Simulation summary

GaSbSe3 (Pnma) / a calculation of effective masses (r2SCAN on HSE06+D3's structure, without spin-orbit coupling) / electron effective mass in the lightest direction: 0.47 mₑ / effective electron mass m_n* in the direction of largest mass: 1.22 mₑ / electron DOS mass: 0.60 mₑ / splitting between the lowest and next conduction bands at the conduction band minimum: 0.75 eV / smallest vertical gap to the next band up among states near the conduction band edge: 0.39 eV / energy separation between the CBM and the opposite-spin conduction band edge: 0.00 eV
monoclinic Sr2Ag2ZrS5 (C2/m) / r²SCAN / electron effective mass in the lightest direction: 0.26 mₑ / effective electron mass m_n* in the direction of largest mass: 4.13 mₑ / splitting between the lowest and next conduction bands at the conduction band minimum: 1.57 eV / smallest vertical gap to the next band up among states near the conduction band edge: 1.39 eV / energy separation between the CBM and the opposite-spin conduction band edge: 0.00 eV / hole effective mass in the lightest direction: 0.37 mₑ
monoclinic AgZnInSe3 (Cm) / r2SCAN+rVV10 / electron effective mass in the lightest direction: 0.08 mₑ / effective electron mass m_n* in the direction of largest mass: 0.10 mₑ / splitting between the lowest and next conduction bands at the conduction band minimum: 2.37 eV / smallest vertical gap to the next band up among states near the conduction band edge: 2.27 eV / energy separation between the CBM and the opposite-spin conduction band edge: 0.00 eV / hole effective mass in the lightest direction: 0.26 mₑ
hexagonal ScAlCO (P63mc) / r²SCAN / electron effective mass in the lightest direction: 0.48 mₑ / effective electron mass m_n* in the direction of largest mass: 2.30 mₑ / splitting between the lowest and next conduction bands at the conduction band minimum: 0.22 eV / smallest vertical gap to the next band up among states near the conduction band edge: 0.08 eV / energy separation between the CBM and the opposite-spin conduction band edge: 0.00 eV / hole effective mass in the lightest direction: 0.66 mₑ
tetragonal Ag2SiP2 (I-42d) / r²SCAN / electron effective mass in the lightest direction: 0.15 mₑ / effective electron mass m_n* in the direction of largest mass: 0.64 mₑ / splitting between the lowest and next conduction bands at the conduction band minimum: 1.30 eV / smallest vertical gap to the next band up among states near the conduction band edge: 0.90 eV / energy separation between the CBM and the opposite-spin conduction band edge: 0.00 eV / hole effective mass in the lightest direction: 0.18 mₑ